r2SCAN+rVV10 run on CdIn2GeN4 in I-42m finished: bulk modulus B0 = 154 GPa
DFT-r2SCAN run on Fe13Co3 in Pm-3m finished: bulk modulus B0 = 196 GPa
DFT-r2SCAN run on Pd4GaSn in Pmn21 finished: volume per atom = 15.8 Å3/atom
HSEsol run on Mg3ZnTe4 in P-43m finished: calculated energy band gap = 2.74 eV